RhZnSb (space group F-43m), (110) surface, 4.3 Å film | HSE06 (remark: doubtful: it includes the strain energy of another functional's geometry) | surface energy 1.0 J/m²
Zn2HgCdTe4 (space group Cm, no. 8), (010)-oriented surface, 6.6 Å thin film | PBEsol+D3(BJ) (remark: doubtful: it includes the strain energy of another functional's geometry) | surface energy 0.5 J/m²
TiCu3Al2 (space group P63/mmc), (10-10) surface, 3.5 Å film | SG4 (remark: doubtful: it includes the strain energy of another functional's geometry) | surface energy 2.0 J/m²
GaHg2CsSe4 (space group I222, no. 23), (010)-oriented surface, 12.4 Å thin film | r²SCAN+SOC (remark: doubtful: it includes the strain energy of another functional's geometry) | surface energy 0.1 J/m²
MoP (molybdenum phosphide) (space group I4_1md, no. 109), (110)-oriented surface, 5.6 Å thin film | r²SCAN+SOC | surface energy 2.1 J/m²
Sn2CaSe3 (space group C2/m, no. 12), (010)-oriented surface, 6.3 Å thin film | PBEsol+SOC (remark: doubtful: it includes the strain energy of another functional's geometry) | surface energy 0.7 J/m²
K2NiF4-type ZrBa2O4, (100)-oriented surface, 10.4 Å thin film | PET-OMAD-S (machine-learned potential) | surface energy 0.9 J/m²
TiNb2Mo6 (space group P-1), (010) surface, 13.3 Å film | HISS (remark: doubtful: it includes the strain energy of another functional's geometry) | surface energy 3.1 J/m²
PtRuBaO6 (space group P312, no. 149), (11-20)-oriented surface, 7.9 Å thin film | MACE-MPA-0 (machine-learned potential) | surface energy 0.7 J/m²
Ca2CuO2Cl2 (calcium copper oxychloride) (space group I4/mmm, no. 139), (100)-oriented surface, 3.8 Å thin film | PBEsol | surface energy 0.7 J/m²
InNb3 (space group P4/mmm, no. 123), (110)-oriented surface, 7.2 Å thin film | PBEsol | surface energy 2.0 J/m²
Ag2RaSiSe4 (space group I222, no. 23), (001)-oriented surface, 12.5 Å thin film | PBEsol | surface energy 0.3 J/m²
MoBaSbO6 (space group P312, no. 149), (11-20)-oriented surface, 5.4 Å thin film | PBEsol | surface energy 0.5 J/m²
NbTe4 (niobium tetratelluride) (space group P4/mcc, no. 124), (100)-oriented surface, 13.0 Å thin film | HSE06 | surface energy 0.1 J/m²
BaAgBiS3 (space group P21/m), (001) surface, 8.8 Å film | optB88-vdW (remark: doubtful: it includes the strain energy of another functional's geometry) | surface energy 0.5 J/m²
Al3Pd2RhHf3 (space group P-62m, no. 189), (10-10)-oriented surface, 18.6 Å thin film | HSEsol (remark: doubtful: it includes the strain energy of another functional's geometry) | surface energy 2.3 J/m²